Crystal	Symmetry	Case	Method	Remark	Result	experiment
cubic cuprous nitride	-	temperature: 300, doping: 20	r2SCAN meta-GGA	-	conductivity effective mass at an electron concentration of 10²⁰ cm⁻³ and 300 K 0.23 m_0; Fermi surface complexity factor at 300 K for an electron concentration of 10²⁰ cm⁻³ 6.0; peak thermoelectric power factor (PF) for electrons along the most favorable axis at 300 K with a constant relaxation time of 10 fs 12.3 μW/(cm K²); hole m*$_{cond}$ at p = 10²⁰ cm⁻³ and 300 K 0.70 m_0; Fermi surface complexity factor at 300 K for a hole concentration of 10²⁰ cm⁻³ 4.5; maximum p-type power factor along the best axis at 300 K (τ = 10 fs) 15.1 μW/(cm K²)	-
BaAg$_{2}$TiS$_{4}$	I$\bar{4}$2m, tetragonal	-	HSE06 hybrid DFT	-	computed smallest direct gap 1.43 eV	-
LiMoSiAs	P4/nmm, tetragonal	-	PBEsol with the coupling to phonons	-	Sommerfeld coefficient 2.99 mJ/(mol K²)	-
LuNi$_{2}$In	Fm$\bar{3}$m, cubic	-	r2SCAN meta-GGA	-	computed bandgap energy 0.00 eV	-
cesium tetrathiomolybdate (Cs$_{2}$MoS$_{4}$)	Pnma, orthorhombic	-	DD-r2SCANH with spin-orbit coupling	-	computed bandgap energy 3.41 eV	-
NiBeAs	F$\bar{4}$3m, cubic	-	r2SCAN meta-GGA	-	density 6.28 g cm⁻³; energy relative to competing phases 96 meV atom⁻¹; crystal binding energy relative to isolated atoms 4.04 eV/atom; D(E$_{F}$) 0.35 per eV per atom	-
SnGeO$_{3}$	R$\bar{3}$, rhombohedral	-	r2SCAN+rVV10	-	minimum directional electron effective mass 0.70 m_0; maximum directional electron effective mass 3.83 m_0; electron density-of-states effective mass 3.61 m_0; CB to CB+1 separation ΔE at the CBM k-point 1.51 eV; minimum interband spacing to the next-higher band over near-edge electron states 1.13 eV; minimum eigenvalue of the hole effective-mass tensor 0.38 m_0	-
Li$_{3}$PdSi	R3m, rhombohedral	-	DFT (PBEsol)	-	atomic volume 13.7 A^3/atom	-
Li$_{2}$Ti$_{4}$N$_{5}$	P$\bar{3}$m1, trigonal	-	r2SCAN with the coupling to phonons	-	r2SCAN Sommerfeld coefficient 15.18 mJ/(mol K²)	-
AgF₅Si	I4̄, no. 82	-	r2SCAN meta-GGA	-	density 4.14 g cm⁻³; energy relative to competing phases 55 meV atom⁻¹; crystal binding energy relative to isolated atoms 4.44 eV/atom	-
CsPHF$_{5}$	P1, triclinic	-	HSE06 hybrid DFT	-	computed smallest direct gap 9.41 eV	-
Pt$_{2}$Te$_{3}$	P$\bar{3}$m1, trigonal	-	rev-vdW-DF2	-	density 9.00 g cm⁻³; energy relative to competing phases 196 meV atom⁻¹; D(E$_{F}$) 0.47 per eV per atom	-
Ra$_{2}$YPaO$_{6}$	Fm$\bar{3}$m, cubic	-	HSE06 hybrid DFT	-	computed smallest direct gap 5.57 eV	-
Pt3Hg2Zn	P4/mmm	-	r2SCAN meta-GGA	-	atomic volume 16.4 A^3/atom	-
CuInSi2SbAs3	P1	-	HSE06 hybrid DFT	-	computed bandgap energy 0.89 eV	-
Al$_{6}$Si$_{4}$Sb	R$\bar{3}$c, rhombohedral	-	r2SCAN meta-GGA	-	density 3.30 g cm⁻³; energy relative to competing phases 389 meV atom⁻¹; crystal binding energy relative to isolated atoms 3.55 eV/atom; D(E$_{F}$) 0.39 per eV per atom	-
Cs$_{2}$KSc$_{3}$Hf$_{2}$S$_{10}$	C2/m, monoclinic	-	r2SCAN+rVV10	without LO-TO splitting	maximum zone-center phonon frequency (no LO-TO splitting) 368 cm^-1	-
Lu$_{3}$Al$_{2}$F$_{15}$	P2/c, monoclinic	-	r2SCAN meta-GGA	-	density 4.50 g cm⁻³; energy relative to competing phases 57 meV atom⁻¹; crystal binding energy relative to isolated atoms 5.79 eV/atom	-
β2-Na₂ThF₆	-	-	r2SCAN+rVV10	-	formation enthalpy -3.87 eV/atom	-
RbNa(BF$_{4}$)F	P3m1, trigonal	-	DFT (PBEsol)	-	magnetic moment 0.00 μB per atom	-
ThGe2O6	R32	-	DFT (PBEsol)	without LO-TO splitting	maximum zone-center phonon frequency (no LO-TO splitting) 802 cm^-1	-
KBeAs	P4/nmm, tetragonal	-	HSE06 hybrid DFT	-	atomic volume 21.5 A^3/atom	-
Bi$_{4}$Au$_{2}$O$_{9}$	P$\bar{4}$2$_{1}$c, tetragonal	-	HSE06 hybrid DFT	-	computed smallest direct gap 2.36 eV; computed E$_{g}$ (with SOC) 2.03 eV	-
KBaSb$_{2}$O$_{6}$	Fm$\bar{3}$m, cubic	-	r2SCAN+rVV10	-	magnetic moment 0.00 μB per atom	-
K$_{3}$Nb$_{3}$W$_{2}$O$_{15}$	Cmm2, orthorhombic	-	r2SCAN meta-GGA	-	atomic volume 13.4 A^3/atom	-
KNb$_{3}$O$_{7}$	Pmmm, orthorhombic	wavelength: 633, thickness: 200	PBEsol, for the best-conducting or the mean polarisation	-	first plasmon energy E$_{p}$ (best-conducting or mean polarisation) 2.27 eV	-
Ca$_{4}$O$_{3}$	R$\bar{3}$m, rhombohedral	-	r2SCAN+rVV10	-	atomic volume 16.7 A^3/atom	-
PtSnS	R3, rhombohedral	-	r2SCAN+rVV10	-	formation enthalpy -0.68 eV/atom	-
calcium tungsten oxide (CaWO$_{4}$)	P2/c, monoclinic	-	a learned potential, Reuss's bound at 300 K, on a structure that the potential relaxed and DFT didn't	-	bulk modulus in the Reuss approximation at 300 K computed with a machine-learned force field 63.9 GPa	CaWO4 (tetragonal, I41/a): bulk modulus = 80.54 GPa (293 K, adiabatic, Hill average of single-crystal elastic constants)
NASICON-type NaTi$_{2}$(AsO$_{4}$)$_{3}$	-	-	r2SCAN with independent particles and HSE06's gap, at 589 nm	-	birefringence Δn at 589 nm for a photon energy below the direct gap 0.002; real part of the refractive index at 589 nm (provided the direct gap exceeds the photon energy) 1.88	-
Cs$_{2}$K$_{8}$U$_{5}$O$_{20}$	I4/mmm, tetragonal	-	r2SCAN+rVV10	-	formation enthalpy -2.87 eV/atom	-
Ba$_{2}$Sr$_{2}$Hg	I4/mmm, tetragonal	wavelength: 555, thickness: 10	PBEsol, from the optical spectrum	-	plasma frequency of the Drude term 2.40 eV	-